| Compound | Case | Theory | Remark | Result |
|---|---|---|---|---|
| clean Ru(0001) | tetrakis(dimethylamido)hafnium adsorbed on a full inhibitor layer of chlorotrimethylsilane (bound by SiMe3Cl → SiC3H8Cl* + ½ H2; 1.9 per nm²), less one molecule per cell,, 1.57 nm² surface unit cell | transition-state theory on r²SCAN+rVV10 | not checked against measurements; the inhibitors move aside, over an unknown barrier; the reference layer relaxed to a lower form; with estimated vibrations | Ea(molecular desorption, 250 °C) in the Arrhenius rate law 2.46 eV; log10(A_des / s⁻¹) for molecular desorption at 250 °C 23.6; 150 °C rate constant for desorption as the intact molecule, as log10(k/s⁻¹) -5.8; 250 °C rate constant for desorption as the intact molecule, as log10(k/s⁻¹) -0.2; 350 °C rate constant for desorption as the intact molecule, as log10(k/s⁻¹) 3.6 |
| hydroxylated monoclinic ZrO2(-111), with 4.5 bridging OH per nm² | (cyclopentadienyl)trimethoxohafnium adsorbed, 1.33 nm² cell | transition-state theory on optB88-vdW//r²SCAN+rVV10 | not checked against measurements; includes a rearrangement of the surface | Ea(molecular desorption, 250 °C) in the Arrhenius rate law 3.19 eV; 150 °C rate constant for desorption as the intact molecule, as log10(k/s⁻¹) -14.2; 250 °C rate constant for desorption as the intact molecule, as log10(k/s⁻¹) -6.9; 350 °C rate constant for desorption as the intact molecule, as log10(k/s⁻¹) -2.0; 450 °C rate constant for desorption as the intact molecule, as log10(k/s⁻¹) 1.5 |
| dried amorphous SiO2, with strained, exposed Si and 1.4 free OH per nm² | methylsilane adsorbed, 1.45 nm² cell | transition-state theory on r²SCAN+rVV10 | not checked against measurements; one patch of a glass that a learned potential made; the slab has a lower form | Ea(molecular desorption, 250 °C) in the Arrhenius rate law 0.30 eV; log10(A_des / s⁻¹) for molecular desorption at 250 °C 15.1; 150 °C rate constant for desorption as the intact molecule, as log10(k/s⁻¹) 11.5; 250 °C rate constant for desorption as the intact molecule, as log10(k/s⁻¹) 12.2; 350 °C rate constant for desorption as the intact molecule, as log10(k/s⁻¹) 12.7; 450 °C rate constant for desorption as the intact molecule, as log10(k/s⁻¹) 13.0 |
| bare Cu(111) | RuO4 adsorbed on a full inhibitor layer of aniline (bound by aniline → C6H6N* + ½ H2; 5.4 per nm²), less one molecule per cell,, 1.48 nm² cell | transition-state theory on r²SCAN+rVV10 | not checked against measurements; it binds more strongly between the inhibitors; the adsorbed precursor is ionized, so this holds only at about one per cell; with estimated vibrations | Ea(molecular desorption, 250 °C) in the Arrhenius rate law 0.58 eV; log10(A_des / s⁻¹) for molecular desorption at 250 °C 15.4; 150 °C rate constant for desorption as the intact molecule, as log10(k/s⁻¹) 8.5; 250 °C rate constant for desorption as the intact molecule, as log10(k/s⁻¹) 9.8; 350 °C rate constant for desorption as the intact molecule, as log10(k/s⁻¹) 10.7 |